Computed values

When a neutral vacancy on the Se sublattice (site 3 of 4) in orthorhombic Se8TaW3 (No. 25) (pure-element reservoirs, 24-atom supercell) is calculated with optB88-vdW (remark: doubtful: it includes the strain energy of another functional's geometry), the formation energy is 2.96 eV.